Calculated properties

Compound	Case	Theory	Remark	Result
a-HfO₂ slab with 6.7 surface OH per nm²	reaction [C2H5O]* + Hf(NEtMe)4 → NEtMe* + [C2H5O]Hf(NEtMe)3 (Hf(NEtMe)4 = tetrakis(ethylmethylamido)hafnium) at a full inhibitor layer of ethanol (bound by EtOH + OH* → C2H5O* + H2O; 5.9 per nm²), less one molecule per cell,, simulation cell cross-section 1.19 nm²	HSE06-D3(BJ)//r²SCAN+rVV10	not checked against measurements; crowded by its periodic images; from a constrained structure, not a true saddle; one patch of a glass that a learned potential made	activation barrier relative to the adsorbed state 2.18 eV
bare (110) face of tungsten	bis(ethylbenzene)molybdenum adsorbed on a full inhibitor layer of aniline (bound by aniline → C6H6N* + ½ H2; 2.7 per nm²), less one molecule per cell,, simulation cell cross-section 1.48 nm²	optB88-vdW//r²SCAN+rVV10	not checked against measurements; a structure isn't fully relaxed; crowded by its periodic images	adsorption energy for molecular (undissociated) adsorption, negative if favourable -1.20 eV